Calculated properties

formula	symmetry	method	volume [Å³/atom]
RbMgZnF6	Imma	r2SCAN	14.7